Task: estimate the GGA-PBEsol result for MnSnNi6 (space group P4/mmm).
Answer: ΔHf -0.15 eV per atom